[DFT-PBEsol] BiCrO3 (Pnma), Sn_Bi center, 1 in 8 (remark: not the ground state): total magnetic moment per cell = 23 μ_B, highest spin moment of any atom = 2.438 μ_B
[DFT-PBEsol] YPd2Si (Pnma): volume per atom = 17.1 Å³/atom
[DFT-r2SCAN] FrK2CrO4 (I-42m), (100)-oriented surface, 12.7 Å film: magnetic moment = 0.12 Bohr magnetons per atom
[DFT-PBEsol] ZrTiTa2N4 (Pmm2), neutral N vacancy (next to 3 Ta, 1 Ti and 2 Zr), 32-atom cell: DOS near EF (about ±0.4 eV) = 0.370 states/eV per atom